[PET-OMat-S (machine-learned potential)] Ti2Zr3HfN6 (Cm), +0.5% biaxial strain in the (001) plane: strain energy = 0.785 meV/atom, average in-plane stress (tensile positive) = 2.255 GPa
[DFT-PBEsol] SrBa3Te4 (Pm-3m), -2% uniaxial strain along [110]: low-frequency dielectric constant = 13.1
[DFT-PBEsol] Tl2O3 (R-3c) (remark: doubtful: it includes the strain energy of another functional's geometry): E_form = -0.72 eV per atom; vs measured: Tl2O3 (Ia-3): formation enthalpy -390.6 kJ/mol, or -0.8097 eV/atom (298 K)
[DFT-PBEsol] Cu2YLaSb4 (P4mm): E_form = -0.71 eV per atom
[DFT-PBEsol] Li2GeWO6 (P4/m) (remark: doubtful): directionally averaged hole effective mass (harmonic mean) = 1.959 m₀
[CHGNet 0.3.0 (machine-learned potential)] WVO5 (Amm2) (remark: without LO-TO splitting): maximum zone-center phonon frequency (no LO-TO splitting) = 763 cm⁻¹
[rSCAN] Mo2Nb (P-3m1), +3.6% biaxial strain in the (0001) plane: density of states N(E) averaged over approximately EF ± 0.2 eV = 0.536 states/eV per atom, Fermi velocity averaged over the Fermi surface = 7.450 10⁵ m/s
[SevenNet-l3i5 (machine-learned potential)] Zn4CdSnO6 (Cm): cell volume per atom = 14.1 Å³ per atom
[PET-OMat-S (machine-learned potential)] GeBiSbTe4, sheet, +2% biaxial strain in its plane: strain energy = 4.359 meV/atom, mean in-plane stress (σxx + σyy)/2 (negative in compression) = 1.459 N/m
[rigid-ion Morse (force field)] SnTiBa2O6 (P4/mmm), -1.5% biaxial strain in the (001) plane, other dimensions held: strain energy = 7.099 meV/atom, average in-plane stress (tensile positive) = -5.880 GPa
[DFT-PBE] B2NAs (P-4m2), -0.5% uniaxial strain along [001]: strain energy = 0.315 meV/atom, uniaxial stress σ (positive in tension) = -1.961 GPa
[DFT-PBE] Ga5InP6 (Cm), +3% biaxial strain in the (001) plane (remark: without LO-TO splitting): maximum zone-center phonon frequency (no LO-TO splitting) = 347 cm⁻¹